At the B2GP-PLYP-D3(BJ)//ωB97X-D3(BJ) level, non-resonant production of the V⁺/Br⁻ ion pair by electron impact on gaseous VBr (remark: not checked against measurements) shows a thermochemical threshold energy at 0 K of 7.04 eV.

At the B2GP-PLYP-D3(BJ)//ωB97X-D3(BJ) level, the gas-phase dissociative ionization e⁻ + CF3CHFCHF2 → CHF2CHCF3⁺ (rearranged) + F + 2 e⁻ (parent molecule: 1,1,1,2,3,3-hexafluoropropane) (remark: this method's mean absolute error is over its lab check's limit) shows a thermochemical threshold energy at 0 K of 13.69 eV.

At the ωB97M-V//ωB97X-D3(BJ) level, dissociative ionization of gas-phase TiF4(AsH3) by electron impact to give TiF3(AsH3)⁺ + F + 2e⁻ (remark: not checked against measurements) shows a thermochemical threshold energy at 0 K of 12.87 eV.

According to PBE0-D3(BJ)//ωB97X-D3(BJ), the gas-phase dissociative electron attachment e⁻ + ZrMeF → ZrMe + F⁻ (remark: not checked against measurements; a ground state's spin is unsure) has a thermochemical threshold energy at 0 K of 3.48 eV.

At the B2GP-PLYP-D3(BJ)//ωB97X-D3(BJ) level, the gas-phase dissociative ionization e⁻ + SnMe2Br2 → SnMeBr2 + CH3⁺ + 2 e⁻ (remark: not checked against measurements) shows a thermochemical threshold energy at 0 K of 12.56 eV.

At the r²SCAN-D4//ωB97X-D3(BJ) level, the electron-induced dipolar dissociation of gaseous HNiPr2 into H⁻ and (CH3)2CHNHC(CH3)2⁺ (parent molecule: diisopropylamine) (remark: not checked against measurements) shows a thermochemical threshold energy at 0 K of 7.79 eV.

At the ωB97M-V//ωB97X-D3(BJ) level, the gas-phase dissociative ionization e⁻ + V(O)Me → VMe + O⁺ + 2 e⁻ (remark: not checked against measurements) shows a thermochemical threshold energy at 0 K of 20.03 eV.

According to ωB97M-V//ωB97X-D3(BJ), the reaction V(SiH3)Cl3(g) + e⁻ → V(SiH3)Cl2⁻(g) + Cl(g) (remark: not checked against measurements; unsure, as CCSD(T) disagrees) has a thermochemical threshold energy at 0 K of 0.48 eV.

At the B2GP-PLYP-D3(BJ)//ωB97X-D3(BJ) level, the gas-phase dissociative electron attachment e⁻ + SiMe2(NHtBu) → SiMe2 + NHtBu⁻ (remark: not checked against measurements) shows a thermochemical threshold energy at 0 K of 2.51 eV.

At the B2GP-PLYP-D3(BJ)//ωB97X-D3(BJ) level, the gas-phase dissociative ionization e⁻ + ZrCpMe2 → ZrCpMe⁺ + CH3 + 2 e⁻ (remark: not checked against measurements) shows a thermochemical threshold energy at 0 K of 8.72 eV.

According to CCSD(T)//ωB97X-D3(BJ), the gas-phase dissociative ionization e⁻ + BBr2 → BBr⁺ + Br + 2 e⁻ (remark: not checked against measurements) has a thermochemical threshold energy at 0 K of 12.34 eV.

At the ωB97M-V//ωB97X-D3(BJ) level, the gas-phase dissociative electron attachment e⁻ + InMe2(GeH3) → InMe2 + GeH3⁻ (remark: not checked against measurements) shows a thermochemical threshold energy at 0 K of 0.98 eV.

According to ωB97M-V//ωB97X-D3(BJ), the gas-phase dissociative ionization e⁻ + Ti(NMe2)(OH)2 → Ti(OH)2 + NMe2⁺ + 2 e⁻ (remark: not checked against measurements; unsure, as CCSD(T) disagrees; a ground state's spin is unsure; the ion is taken intact, though it has a lower isomer) has a thermochemical threshold energy at 0 K of 12.29 eV.

At the r²SCAN-D4//ωB97X-D3(BJ) level, the gas-phase dissociative ionization e⁻ + GaF3(PMe3) → GaF2(PMe3)⁺ + F + 2 e⁻ (remark: not checked against measurements) shows a thermochemical threshold energy at 0 K of 11.78 eV.

According to r²SCAN-D4//ωB97X-D3(BJ), the gas-phase dissociative ionization e⁻ + TeMeBr → TeBr + CH3⁺ + 2 e⁻ (remark: not checked against measurements) has a thermochemical threshold energy at 0 K of 12.15 eV.

According to PBE0-D3(BJ)//ωB97X-D3(BJ), the gas-phase dissociative ionization e⁻ + GeH2(py) → GeH(py) + H⁺ + 2 e⁻ (py: pyridine) (remark: not checked against measurements) has a thermochemical threshold energy at 0 K of 16.34 eV.

According to r²SCAN-D4//ωB97X-D3(BJ), ion-pair production in the gas phase (e + AlCl3(NH3) → NH3⁺ + AlCl3⁻ + e) (remark: not checked against measurements) has a thermochemical threshold energy at 0 K of 10.06 eV.

According to PBE0-D3(BJ)//ωB97X-D3(BJ), the gas-phase dissociative electron attachment e⁻ + Ge(SiMe3)Cl3 → GeCl3⁻ + SiMe3 (remark: not checked against measurements) has a thermochemical threshold energy at 0 K of -0.41 eV.

According to r²SCAN-D4//ωB97X-D3(BJ), the reaction GeCl3I(g) + e⁻ → GeCl2I⁻(g) + Cl(g) (remark: not checked against measurements) has a thermochemical threshold energy at 0 K of -0.12 eV.

At the B2GP-PLYP-D3(BJ)//ωB97X-D3(BJ) level, the gas-phase dissociative electron attachment e⁻ + MoO2Cl(OiPr) → MoO2(OiPr) + Cl⁻ (remark: not checked against measurements) shows a thermochemical threshold energy at 0 K of 0.95 eV.

At the r²SCAN-D4//ωB97X-D3(BJ) level, the gas-phase ion-pair formation e⁻ + PdCp(allyl) → PdCp⁺ + allyl⁻ + e⁻ (remark: not checked against measurements) shows a thermochemical threshold energy at 0 K of 9.48 eV.

At the ωB97M-V//ωB97X-D3(BJ) level, dissociative ionization of gas-phase SiH2I2 by electron impact to give SiH2I⁺ + I + 2e⁻ (remark: not checked against measurements) shows a thermochemical threshold energy at 0 K of 10.61 eV.

At the CCSD(T)//ωB97X-D3(BJ) level, the gas-phase dissociative ionization e⁻ + PtBr(CO)2 → Pt(CO)2⁺ + Br + 2 e⁻ (remark: not checked against measurements) shows a thermochemical threshold energy at 0 K of 10.59 eV.

At the B2GP-PLYP-D3(BJ)//ωB97X-D3(BJ) level, the reaction HSCH2CH2SH(g) + e⁻ → CH2SH⁺(g) + CH2SH⁻(g) + e⁻ (parent molecule: 1,2-ethanedithiol) (remark: not checked against measurements) shows a thermochemical threshold energy at 0 K of 10.26 eV.